Task: estimate the optB88-vdW on rev-vdW-DF2 geometries result for an ordered monolayer of the alkyne C20H38 (R-C≡CH → RCC* + ½ H2, R = octadecyl) on bare Cu(111) (remark: not checked against measurements; a small difference, which magnifies errors).
Answer: ΔE per added molecule (3.64 → 4.55 molecules/nm², ΔE < 0 favorable) -2.6 eV and ΔE per added molecule (4.55 → 5.21 molecules/nm², ΔE < 0 favorable) -2.6 eV

Task: estimate the optB88-vdW//r²SCAN+rVV10 result for an inhibitor layer of trimethylamine (bound by NMe3 → C3H8N* + ½ H2) on clean molybdenum (110) surface (1.54 nm² of surface per supercell) (remark: r2SCAN+rVV10 missed its lab check on layers' densities and losses; its electronic state is in doubt).
Answer: reaction energy per added molecule from 0 to 0.7 per nm² -1.25 eV, reaction energy per added molecule from 0.7 to 1.3 per nm² -1.05 eV, reaction energy per added molecule from 1.3 to 2 per nm² -0.88 eV, reaction energy per added molecule from 2 to 2.6 per nm² -0.84 eV, reaction energy per added molecule from 2.6 to 3.3 per nm² -0.55 eV and reaction energy per added molecule from 3.3 to 3.9 per nm² 0.03 eV